We ran DFT-r2SCAN on 4H-SiC (P63mc) with Se on 1.56% of the C sites (7.6×10²⁰ cm⁻³) (periodic array of neutral dopants, site beside 4 Si (hexagonal), at the undoped r2SCAN lattice, site symmetry m, no spin-orbit coupling) (remark: not checked against measurements; another form is close in energy, and other methods may prefer it) and found that its energy of the lowest split conduction-band-edge level in the doped crystal relative to the undoped edge is -0.912 eV, its Bloch spectral weight of the lowest-lying level of the split CB edge is 13 %, its doping-induced energy shift of the second level from the bottom of the split CB edge manifold is -0.087 eV, its spectral weight carried by the second-lowest level arising from the conduction-band-edge splitting is 16 %, its shift ΔE of the third-lowest CBM-derived level upon doping is -0.021 eV and its weight of the third-lowest level split from the CBM is 59 %.
When an ordered monolayer of the carboxylic acid C13H26O2 (R-COOH → RCOO* + ½ H2, R = dodecyl) on bare CoSi2(111), ending in a Si-Co-Si trilayer is calculated with rev-vdW-DF2 (remark: not checked against measurements; a small difference, which magnifies errors; at one density or more, includes a rearrangement of the surface), the energy change per molecule added on taking the packing density from 4.10 to 5.47 per nm² (negative if energy is released) is 1.4 eV.
We ran DFT-HSE06 on N-site Sb in w-AlN (charge +3, spin 3/2, about C3v symmetry, nucleus: Al with 4 N at 1.85 to 1.91 Å, 4.93 Å from the atom with the most spin, mean of 6 alike) (remark: the ground state is unsure; the isotropic part lacks core polarization) and found that its isotropic ²⁷Al HFCC is 2.01 MHz and its b(²⁷Al) = (A_∥ − A_iso)/2 is 0.69 MHz.
When the Si–Cl complex (Si_{Al}–Cl_{O}) in alpha-Al2O3 (charge -1, spin 1/2, about C1 symmetry, nucleus: Cl with 3 Al at 2.13 to 2.22 Å, part of the defect, 2.71 Å from the atom with the most spin) is calculated with r2SCAN on HSE06 geometries (remark: the sign means little, as η is near 1), the ³⁵Cl quadrupole coupling constant is 15.6 MHz.
We ran r2SCAN+rVV10 on the band of the symmetric Si-C stretch of CH3 bonded to Si (one mode per cell) at the reacting site after the step SiMe3(NMe2) → SiMe3* + NMe2* on pristine β-Si3N4(0001) (in-plane cell area of 1.5 nm²) (remark: the product may have lower forms) and found that its average interatomic distance in the bonds that stretch is 1.866 Å, its Cartesian interatomic force constant along the bond is 14.4 eV/Å² and its weight of the assigned motion in the band is 58 %.
When a surface O atom (bonded to 3 La, and to Al of the adsorbate; 0.3 Å below the adsorbate-free surface's top heavy atom; one of 2 alike) beside the adsorbed product of the step O-H* + O-AlMe(OiPr)* → (O)2Al(OiPr)* + CH4 (earlier: AlMe2(OiPr) monomer binds at O-H and loses Me as CH4) on hydroxylated h-La2O3(0001) with 10.0 OH nm⁻² (adsorbed at a surface density of 0.83 × 10¹⁴ per cm²) is calculated with r2SCAN ΔSCF on r2SCAN+rVV10 geometries (remark: its lab check passed, but had no case like this; one of several forms of this termination; the surface is metastable, as it has a lower form; the product may have lower forms; a little less sure, as it converged slowly), the binding energy E_b of the oxygen 1s level with respect to the vacuum level of the surface without adsorbates (calibrated to one measured line) is 532.71 eV.
When the N–Sn complex (N_{i}–Sn_{Ga}) in wurtzite GaN (P63mc, hexagonal) (ground-state configuration in each charge state) is calculated with DFT-r2SCAN (remark: the pair may not be bound; not checked against measurements), the Ω_rel for q = +2 with E_F at the valence-band maximum is 20.8 Å^3, the charge-state +2 relaxation volume, Fermi level pinned to the conduction band edge is 32.2 Å^3, the ∂E^f/∂ε_biax, (001) plane, tensile ε > 0, q = +2, E_F = VBM is -504 meV/%, the rate of change of the formation energy with uniaxial-stress tensile strain along [100], q = +2, Fermi energy at the valence band edge, lowest value over orientations is -195 meV/% and the maximum strain derivative of the defect formation energy over orientations, uniaxial tension along [100], charge state +2, Fermi level at the VBM is -120 meV/%.
When SiH2I adsorbed on Si-terminated PtSi(011) (axes b < a < c) precovered with 4.4 PF3 per nm² (in-plane cell area 1.58 nm²) is calculated with rev-vdW-DF2 (remark: this method missed its lab check on clean surfaces; the surface itself rearranges; the layer rearranges into a higher form than its reference, and a lower one may exist; an adsorbed state may be short-lived; the layer has a lower arrangement that the search missed; the search may have missed a lower arrangement of the layer), the formation energy E_f with respect to gaseous SiH4, HI and H2 is -1.36 eV and the weakening of adsorption relative to the clean surface (positive if weaker) is 0.43 eV.
We ran HISS on substitutional Al on an In site near the amorphous Al2O3/amorphous In3GaZn2O8 interface (0.1 Å from interface 1 in a-Al2O3, coordinated by 5 O) (remark: one site in one model; a metastable level in HSE06; the same calculation in HSE06 missed its lab check) and found that its (+1/0) charge transition level above the VBM of amorphous In3GaZn2O8 is 1.20 eV.
When a bilayer of HfSSe (S-Hf-Se from the bottom) with its upper layer shifted 5/6 of the cell's long diagonal from AbC CaB stacking (sites lettered from the bottom, anions in capitals, AbC AbC is at 1/3) is calculated with r2SCAN+rVV10 (remark: not checked against measurements), the ΔE_stack vs. AbC AbC is 52.12 meV per unit cell, the vdW gap d_vdW (atomic plane to atomic plane) is 3.455 Å and the electrostatic potential offset between vacuum plateaus (top minus bottom) is -110.0 mV.
When substitutional Ge on the Ru site in amorphous Ru72B28 (unweighted average over sites) is calculated with RPBE on r2SCAN geometries (remark: not checked against measurements; a learned potential made the glass), the E_sub (vs. bulk Ge and bulk Ru) is 0.04 eV.
We ran r2SCAN on HSE06 geometries on the Ti–Sc complex (Ti_{Mg}–Sc_{Mg}) in periclase (MgO) (charge 0, spin 3/2, about C2v symmetry, nucleus: Sc with 6 O at 2.12 to 2.22 Å, part of the defect, 2.71 Å from the atom with the most spin) (remark: not checked against measurements) and found that its ⁴⁵Sc quadrupolar coupling constant C_Q is -0.10 MHz.
When the aqueous cleavage of the Si-H bond of SiH-H on an edge of a ten-atom cage cut from silicon and capped with H, as on a (100) face (a cluster model of silicon) by HF2⁻ with NH4⁺ (3 further explicit waters, etchant at 1 mol/L, its parts already together, associative path) is calculated with r2SCAN-D4/SMD//B3LYP-D4 (remark: this method missed its lab check), the Gibbs free energy of activation ΔG‡ at 25 °C for the greatest climb from the reactants or any previously reached minimum is 77.3 kJ mol⁻¹ and the base-10 logarithm of the per-bond Eyring rate in s⁻¹ at 25 °C and a pre-associated etchant concentration of 1 mol L⁻¹ is -0.8.
When the band of the Ge-H stretch of GeH bonded to Ge and two Si (one mode per cell) at the reacting site after the step SiH3CH3(g) → SiH2CH3* + H* (at two bonded surface atoms (bare Ge and bare Ge)) on otherwise H-terminated Si(110) (in-plane cell area of 1.3 nm²) is calculated with r2SCAN+rVV10 (remark: the product may have lower forms), the ω_harm is 2048 cm^-1, the Morse-corrected vibrational frequency is 1968 cm^-1 and the harmonic frequency with H replaced by D is 1458 cm^-1.
When an O atom (bonded to 3 In and 1 Zn; 3.41 Å from the defect) at two interstitial H from a split H2 (charge 0; as one H on metal and a hydroxyl; the metals nearest to either H are Zn at 1.6 Å, Zn at 1.9 Å, Ga at 2.3 Å, Zn at 2.5 Å and In at 2.7 Å) in In-Ga-Zn oxide (amorphous, 3:1:2 metal atomic ratio) is calculated with DFT-r2SCAN (remark: not checked against measurements; a learned potential made the glass; includes a lasting rearrangement of the glass; with the core hole its sign may differ), the O 1s BE shift (initial state only) vs. mean O BE of the defect-free film is -0.23 eV and the initial-state O 1s core-level shift (CLS) from the same atom's binding energy in the pristine structure is 0.14 eV.
When the Li–Sn complex (Li_{i}–Sn_{Si}) in alpha-quartz SiO2 (ground-state configuration in each charge state) is calculated with DFT-HSE06 (remark: the supercell may bias an open shell's anisotropy; it may have changed its form; not checked against measurements), the strain-induced shift in formation energy under +2% in-plane biaxial strain on (001), charge state q = 0 is -373 meV.
We ran DFT-r2SCAN on a Zn atom (bonded to 4 O; 1.93 Å from the defect) at an O vacancy (charge 0; the missing O was bonded to 1 In and 2 Zn; nearest metals Zn at 1.9 Å, Zn at 2.0 Å, Ga at 2.7 Å, In at 2.7 Å and Zn at 3.5 Å) in amorphous In-Ga-Zn oxide (In:Ga:Zn = 1:1:2) (remark: such values missed their lab check; a learned potential made the glass) and found that its ⁶⁷Zn C_Q is 24.4 MHz and its electric field gradient asymmetry parameter is 0.69.
We ran r2SCAN+rVV10 on the short-circuited TiN(111)/Pca2_1-Hf0.5Zr0.5O2(001)/TiN(111) heterostructure with each electrode terminated by its Ti plane (8 cation planes thick, ordered alloy, rock-salt TiN strained to fit the film, abrupt single-domain model, polarization counted from cubic fluorite, with 1 O added for each outermost cation at its top interface, polarized away from the top interface) (remark: not checked against measurements; the film became distorted at an interface) and found that its internal electric field along the film normal (positive along the polarization) is -6.5 MV/cm.
We ran r2SCAN+rVV10 on a CoAl(110)/FE-ZrO2(001) (Pca2_1)/CoAl(110) junction at zero bias (short circuit) (8 cation planes thick, CsCl-type CoAl strained to fit the film, abrupt single-domain model, polarization counted from cubic fluorite, polarized from bottom to top, with one O moved from the film's outermost layer into the electrode at the bottom interface, one per 80 Å², neutral cell, planes counted from the interface that the polarization points away from) (remark: not checked against measurements; the electrode is strained by up to 6.5%) and found that its ΔE_band relative to E_F at cation plane no. 7 (defective − defect-free) is -0.01 eV and its ΔE_band relative to E_F at cation plane no. 8 (defective − defect-free) is 0.00 eV.
When Al(CH3)3 adsorbed on the CH3-precovered (6.6 nm⁻²), Al/Co-terminated CoAl(110) surface (in-plane cell area 0.91 nm²) is calculated with RPBE//rev-vdW-DF2 (remark: the same calculation in rev-vdW-DF2 missed its lab check on clean surfaces; an adsorbed state may be short-lived; it may split as it lands; it binds differently on the clean surface), the weakening of adsorption relative to the clean surface (positive if weaker) is 0.33 eV.
We ran RPBE + transition-state theory with a kT/h prefactor on an O vacancy near the o-HfO2(100)/a-SiO2 interface (5.0 Å into the amorphous SiO2 from interface 1, total charge 0, reaction: Si-Si + H2O → Si-OH + H-Si) (remark: one path at one site in one model; may include a change elsewhere in the stack; the products have a lower arrangement; not checked against measurements) and found that its log10(k_rev/s⁻¹) with zero-point energy correction at 125 °C is -15.9 and its log10(k_rev/s⁻¹) with zero-point energy correction at 400 °C is -3.9.
When gaseous PbCl (name: lead monochloride) is calculated with binary-encounter-Bethe (BEB) theory on G0W0 levels//ωB97X-D3(BJ) (remark: not checked against measurements; too low, as an outer core shell is left out), the electron kinetic energy at the ionisation cross-section peak (E_peak) is 52 eV.
We ran LAK ΔSCF on r2SCAN geometries on an O atom (bonded to 2 Hf at 2.11 to 2.26 Å and 2 Zr at 2.20 to 2.32 Å; 2.7 Å from the defect's centre; 3.8 Å into the orthorhombic Hf0.5Zr0.5O2 from the electrode's outer plane that the polarization points towards) at an O vacancy (4.1 Å into the orthorhombic Hf0.5Zr0.5O2 from the electrode's outer plane that the polarization points towards) in a stack of slab of orthorhombic Hf0.5Zr0.5O2 between the (001) faces of two tungsten electrodes (remark: atoms' shifts narrowly missed their lab check; one small model of the interface) and found that its defect-induced shift in the O 1s binding energy of the same atom is 0.03 eV.
When vacancy-mediated migration of Hf in Ti3SiC2 (P63/mmc, hexagonal) (on the Si sublattice, in a pair with one Si vacancy) is calculated with optB86b-vdW on r2SCAN geometries (remark: the same calculation in r2SCAN missed its lab check; diffusion in real samples may be far faster), the activation energy of diffusion with equilibrium vacancies, referenced to bulk Si is 3.34 eV.
We ran r2SCAN+rVV10 on a C atom (in C8H21N2Si; bonded to N and 3 C; one of 2 alike) of reacted SiH2(NHtBu)2 (split into C8H21N2Si (on Mo) and H (on Mo)) on pristine molybdenum (110) substrate (adsorbed at a surface density of 0.65 × 10¹⁴ per cm²) (remark: other products may be lower) and found that its length of the C–N bond is 1.50 Å, its minimum bond distance r_min(C–C) is 1.52 Å, its longest C–C bond is 1.53 Å and its height along the surface normal, measured from the adsorbate-free slab's topmost heavy atom is 3.6 Å.
We ran DFT-HSE06 on the Ti–C complex (Ti_{In}–C_{O}) in cubic In2O3 (ground-state configuration in each charge state) (remark: the supercell may bias an open shell's anisotropy; not checked against measurements) and found that its lowest principal value of the elastic dipole tensor for q = +2, E_F = E_VBM (positive = expansive) is -2.9 eV, its intermediate principal double-force moment of the defect (elastic dipole, positive = expansive), charge +2, Fermi level at the top of the valence band is -0.5 eV and its P_1 in the +2 charge state for E_F = E_v (elastic dipole principal values ordered P_1 ≥ P_2 ≥ P_3, positive for dilatation of the crystal) is 4.9 eV.
When one CH4 molecule in amorphous TiSi2O6 (at one cell's bottleneck, in a ring of 1 Ti, 7 Si and 8 O atoms, centred 1.74 Å from the nearest atom of the undisturbed glass, closest contact H to O 2.19 Å) is calculated with rev-vdW-DF2 on r2SCAN+rVV10 geometries (remark: not checked against measurements; a learned potential made the glass), the energy barrier for permeation from the gas phase to the highest saddle point on the most favourable path through the glass is 1.74 eV and the migration barrier from the lowest-energy site to the highest saddle point on the most favorable path through the glass is 2.07 eV.
We ran transition-state theory with Eckart tunneling on PBE0-D3(BJ)//ωB97X-D3(BJ) on the gas-phase oxidative addition RhCl(CO) + HF → RhHClF(CO) (remark: the same calculation in ωB97M-V missed its lab check on rates; needs a change of spin, so may be far slower; another path, which needs no crossing of spins, may set the rate; may be far slower at low pressure) and found that its log₁₀ k_∞ at 100 °C (singlet PES, k_∞ in cm³ molec⁻¹ s⁻¹) is -19.6, its log₁₀ k_∞ at 200 °C (singlet PES, k_∞ in cm³ molec⁻¹ s⁻¹) is -18.1, its log₁₀ k_∞ at 300 °C (singlet PES, k_∞ in cm³ molec⁻¹ s⁻¹) is -17.0 and its log₁₀ k_∞ at 400 °C (singlet PES, k_∞ in cm³ molec⁻¹ s⁻¹) is -16.3.
We ran r2SCAN with a full core hole on an O atom (neighbours Ga at 1.83 Å (which has 4 O), Ga at 1.93 Å (4 O), Ga at 1.97 Å (4 O); 2.11 Å from the defect) at an O vacancy (charge +2; the missing O was bonded to 2 Ga and 1 Zn; nearest metals Ga at 1.8 Å, Zn at 2.5 Å, Ga at 2.6 Å, Ga at 2.7 Å and Ga at 3.4 Å) in amorphous oxide of Ga and Zn in the atomic ratio 1:1 (remark: such values missed their lab check; a learned potential made the glass; includes a lasting rearrangement of the glass) and found that its shift in the O K-edge absorption threshold with respect to the same atom without the defect is 0.50 eV and its O K-edge XAS centroid shift vs. the same atom in the defect-free structure is 0.04 eV.
We ran DFT-r2SCAN on an O atom (bonded to 2 Ga and 1 Zn; 3.03 Å from the defect) at an O vacancy (charge 0; the missing O was bonded to 2 Ga and 2 Zn; nearest metals Zn at 1.6 Å, Zn at 1.6 Å, Ga at 1.9 Å, Ga at 2.5 Å and Ga at 3.5 Å) in amorphous oxide of Ga and Zn in the atomic ratio 2:1 (remark: not checked against measurements; a learned potential made the glass; with the core hole its sign may differ) and found that its O 1s BE shift (initial state only) vs. mean O BE of the defect-free film is 0.54 eV and its initial-state O 1s core-level shift (CLS) from the same atom's binding energy in the pristine structure is 0.12 eV.
When B-site Mg in c-BN (total magnetic moment 1 μB for q = 0 and 0 μB for q = -1) is calculated with DD-r2SCAN, the acceptor level (0/1−) above E_v is 0.94 eV and the acceptor level (0/1−) below E_c is 5.73 eV.
We ran HSE06 on r2SCAN geometries on an In atom (bonded to 5 O; 2.72 Å from the defect) at interstitial H (charge +1; as a hydroxyl; nearest metals Zn at 2.5 Å, Zn at 2.5 Å, Zn at 2.5 Å, In at 2.7 Å and In at 2.8 Å) in amorphous oxide of In and Zn in the atomic ratio 1:1 (remark: such values missed their lab check, which had only other elements; a learned potential made the glass; includes a lasting rearrangement of the glass) and found that its QCC C_Q for In-115 is 212 MHz.